Simulation summary

Calculations on an Al-for-La substitution (AlLa) in A-type La$_{2}$O$_{3}$ (net spin 1 μB at charge +1 and 0 μB at charge 0) with r2SCAN meta-GGA (remark: the host also self-traps holes; from an extrapolated curve; such barriers missed their lab check, and real ones can be far lower) yield a classical hole trapping barrier from configuration-coordinate potential energy curves, defect charge 0 before capture of 0.15 eV and a non-radiative hole-capture barrier by Marcus theory, starting from charge state 0 of 0.16 eV.
Calculations on gaseous SnEtCl3 (name: trichloro(ethyl)tin) with ωB97X-D3(BJ) yield a zero-point energy of 1.894 eV.
With transition-state theory on r2SCAN-D4//PBE0-D3(BJ), we obtain for the gas-phase reaction Ti(MeCp)Et3 → Ti(MeCp)HEt2 + C2H4 (remark: not checked against measurements) a log10 k∞ (s⁻¹) at 200 °C of -2.8, a log10 k∞ (s⁻¹) at 300 °C of -0.1 and a log10 k∞ (s⁻¹) at 400 °C of 1.9.
With ωB97X-D3(BJ), we obtain for gaseous ZnCl(O2CH)⁺ (doublet, rearranged, cation of: chloro(formato)zinc) a charge on the Zn atom from Hirshfeld population analysis (HPA) of 0.76 e, a charge on the Cl atom from Hirshfeld population analysis (HPA) of -0.16 e, a Hirshfeld spin population ρ$_{spin}$(Zn) of 0.00 and a Hirshfeld spin population ρ$_{spin}$(Cl) of 0.00.